DFT results

Crystal	Symmetry	Case	experiment	Functional	Remark	Result
PdAsS	#198	-	-	r²SCAN	-	11 component of the elastic stiffness tensor in Voigt notation 177 GPa; 12 component of the elastic stiffness tensor in Voigt notation 76.2 GPa; 44 component of the elastic stiffness tensor in Voigt notation 35.9 GPa
Nb2CuZn	#123	-	-	r²SCAN	-	Nb 4d PDOS at EF (states/eV/Nb atom) 0.90; Cu 3d PDOS at EF (states/eV/Cu atom) 0.16; Zn 3d PDOS at EF (states/eV/Zn atom) 0.018
C17H14CuN3S	P-1	-	-	r2SCAN+rVV10	-	effective mass of holes in the a direction 1.8 mₑ
Y6Ru2Cu	Immm	-	-	r²SCAN	-	mean atoms-in-molecules (AIM) charge on Y 1.14 e; mean atoms-in-molecules (AIM) charge on Ru -2.43 e; mean atoms-in-molecules (AIM) charge on Cu -1.96 e
PaCuGeO	P4/nmm	-	-	r²SCAN	-	ρλ along the worst axis 136 ×10⁻¹⁶ Ω m²
NbMnCoGa	I-4m2	-	-	r²SCAN	metallic, and in good metals electrons carry most of the heat	Pugh's ductility index (B/G) 1.97; longitudinal acoustic velocity 5.41 km/s; transverse elastic wave velocity vt 2.98 km/s; mean sound speed 3.32 km/s; Debye temperature TD 414 K; minimum lattice thermal conductivity 1.1 W/m-K
NiRh2Cu	#99	-	-	r²SCAN	-	ħω_p 5.21 eV; rms Fermi velocity ⟨v_F²⟩^(1/2) 3.52 ×10⁵ m/s; ρλ 7.05 ×10⁻¹⁶ Ω m²; min. plasma freq. 4.60 eV; ωp,max 5.49 eV; resistivity × MFP along the best axis 6.35 ×10⁻¹⁶ Ω m²
Sr3Zn4Ge2	#12	-	-	r²SCAN	-	absorptive part of the interband relative permittivity at 0.5 eV 15; absorptive part of the interband relative permittivity at 0.75 eV 9.5; absorptive part of the interband relative permittivity at 1 eV 13; absorptive part of the interband relative permittivity at 1.25 eV 23; absorptive part of the interband relative permittivity at 1.5 eV 25; absorptive part of the interband relative permittivity at 2 eV 13
cubic spinel Zn2GeO4	-	-	Zn2GeO4 (hexagonal, R-3): refractive index 1.802 (at 589 nm, along c)	r2SCAN shifted to the HSE06 gap	-	n∞ 1.93; high-frequency dielectric constant ε∞ 3.73; refractive index n (λ = 589 nm) 1.97; Abbe's number 36; direct-transition absorption onset at α = 1 × 10⁴ cm⁻¹ 4.18 eV; computed absorption edge offset above Eg 0.71 eV
NiIrGaAl	#99	-	-	r²SCAN	-	mean atoms-in-molecules (AIM) charge on Ni -0.91 e; mean atoms-in-molecules (AIM) charge on Ir -1.75 e; mean atoms-in-molecules (AIM) charge on Ga 0.54 e; mean atoms-in-molecules (AIM) charge on Al 2.12 e
Cs3AgHg2F9	#164	-	-	r²SCAN	-	average QTAIM atomic volume of Cs 32.6 Å³; average QTAIM atomic volume of Ag 14.9 Å³; average QTAIM atomic volume of Hg 17.3 Å³; average QTAIM atomic volume of F 14.7 Å³
K4U3PuO12	#229	-	-	r2SCAN+U	-	V/N 15.8 Å³ per atom
WCo2Ni	I4/mmm	-	-	r²SCAN	-	magnetic moment 0.00 μB per atom
Na2ScPuO6	#148	-	-	r2SCAN shifted to the HSE06 gap	-	direct-transition absorption onset at α = 1 × 10⁴ cm⁻¹ 3.16 eV; computed absorption edge offset above Eg 0.08 eV; direct-transition absorption onset at α = 10 × 10⁴ cm⁻¹ 3.23 eV; optical absorption coefficient for vertical transitions at a wavelength of 589 nm 0.00 per μm; ideal solar cell efficiency η (thickness L = 0.5 μm, direct absorption) 2.9 %
Ca2NiPd3Sn4	P-4m2	119Sn Mössbauer spectrum	-	r²SCAN	-	site-averaged isomer shift δIS (CaSnO3 or SnO2 reference) 1.79 mm/s
Sr2MgHfS5	#36	-	-	r²SCAN	-	formation energy per atom -2.04 eV per atom